Computed values

BaSr₄O₅ (Immm, No. 71) by rigid-ion Morse (force field) -> G_Hill 38.19 GPa, E_Hill 97.10 GPa, Poisson's ratio (Hill) 0.271, longitudinal wave velocity of the polycrystalline aggregate 4.788 km/s, S-wave velocity of the polycrystalline material 2.683 km/s, Debye temperature from elastic constants 340.7 K